First-principles data

Al₄Cu₂Co (space group R3̄m, No. 166), neutral Vac_Co, supercell size: 28 atoms, reference: pure elements by PET-OMat-S (machine-learned potential) -> defect formation energy 1.4 eV
KIBr₆ (space group P1̄, No. 2), neutral Hᵢ, supercell size: 24 atoms, reference: pure elements by PBEsol -> defect formation energy 0.6 eV
Ca2Ir4ZnP3 (space group P-4m2), neutral Ir vacancy (site 2 of 3), 30-atom cell, from the pure elements by PET-OMat-S (machine-learned potential) -> defect formation energy 1.3 eV
W₄Nb₃ (space group R3, No. 146), neutral Vac_W (site 2 of 2), Nb-rich environment, 35 atoms per supercell by HSE06 (remark: doubtful: it includes the strain energy of another functional's geometry) -> defect formation energy 4.5 eV
AgCu2 (space group I4/mmm), neutral Ag vacancy, 27-atom cell, Cu-rich by PBEsol -> defect formation energy 1.3 eV
Fe₁₄MnGe (space group Cmmm, No. 65), neutral Vac_Fe (site 6 of 6), supercell size: 32 atoms, reference: pure elements by MACE-MPA-0 (machine-learned potential) -> defect formation energy 1.8 eV
Zn₃CaF₈ (space group Cm, No. 8), neutral Vac_Zn (site 1 of 3), supercell size: 36 atoms, reference: pure elements by r2SCAN-L (remark: doubtful: it includes the strain energy of another functional's geometry) -> defect formation energy 7.9 eV
Al₂Ca₂Se₅ (space group P3̄m1, No. 164), neutral Vac_Se (6-fold site), supercell size: 36 atoms, reference: pure elements by optB88-vdW (remark: doubtful: it includes the strain energy of another functional's geometry) -> defect formation energy 4.9 eV